DFT results

Calculations on WC-type RuB (at a pressure of 3 GPa) with rSCAN yield a volume of 10 Å3/atom.

Calculations on tetragonal KLaSn2O6 in #121 with DFT (PBEsol) yield a volume of 13 Å3/atom.